Calculated properties

Task: estimate the hybrid DFT (HSE06) result for polar orthorhombic (Pca21) Hf0.5Zr0.5O2 with Y on 6.25% of the cation sites, Ge on 3.12% of the cation sites and compensating vacancies on 1.56% of the O sites (stress-free, one quasi-random Zr15Hf14Y2GeO63 cell, single domain, axis 1 the long one and 3 along the polarization as counted from fluorite) (remark: not checked against measurements; functionals disagree widely).
Answer: piezoelectric coefficient e$_{33}$ -0.81 C/m2